fluorinated (111) surface of cubic bixbyite Y₂O₃ with 3.1 bridging F atoms per nm², surface Y atom (bonded to 5 O, and to 2 O of the adsorbate; 1.4 Å below the adsorbate-free surface's top heavy atom) beside reacted acetylacetone (enol) (split into C5H7O2 (on Y) and H (on O)), adsorbed at an areal density of 0.52/nm² by PBEsol ΔSCF on r2SCAN+rVV10 geometries (remark: its lab check passed, but had no case like this; other products may be lower; less sure for a transition metal in a compound) → Y 3d5/2 relative binding energy (substrate line set to zero) 0.46 eV
α-cristobalite SiO2(101) with 4.9 single silanols per nm², Y atom (in C12H14Y; bonded to 10 C, and to 2 O of the surface) of the adsorbed product of the step O-H* + Y(MeCp)3 → O-Y(MeCp)2* + MeCpH, coverage 0.61 per nm² by r2SCAN ΔSCF on r2SCAN+rVV10 geometries (remark: not checked against measurements; the product may have lower forms; less sure for a transition metal in a compound) → core-level Y 3d5/2 binding-energy shift (relative to Y bonded to 15 C in gaseous Y(MeCp)3) -0.14 eV, initial-state part of the Y 3d5/2 shift (relative to Y bonded to 15 C in gaseous Y(MeCp)3) 0.11 eV, final-state (screening) part of the Y 3d5/2 shift (relative to Y bonded to 15 C in gaseous Y(MeCp)3) -0.25 eV